{"formula": "EuHg2In", "sg": "Fm-3m, cubic", "xc": "r2SCAN", "average volume per atom [A^3/atom]": 25}
{"formula": "LiAgNpBr6", "sg": "P-31c, trigonal", "xc": "r2SCAN+rVV10 shifted to the HSE06 gap", "computed absorption onset energy minus bandgap [eV]": 0.07, "direct-transition absorption onset at α = 10 × 10⁴ cm⁻¹ [eV]": 2.83, "direct absorption coefficient at 589 nm [per μm]": 0.00, "ideal solar cell efficiency η (thickness L = 0.5 μm, direct absorption) [%]": 10.1}
{"formula": "LiLa2PtO6", "sg": "P2_1/c, monoclinic", "xc": "r2SCAN", "average volume of lithium atoms by Bader partitioning [Å^3]": 2.9, "average volume of lanthanum atoms by Bader partitioning [Å^3]": 17.6, "average volume of platinum atoms by Bader partitioning [Å^3]": 11.3, "average volume of oxygen atoms by Bader partitioning [Å^3]": 12.4}
{"formula": "Y4GaSn", "sg": "C2/c, monoclinic", "xc": "r2SCAN", "avg. Bader charge (Y) [e]": 1.17, "avg. Bader charge (Ga) [e]": -2.23, "avg. Bader charge (Sn) [e]": -2.43}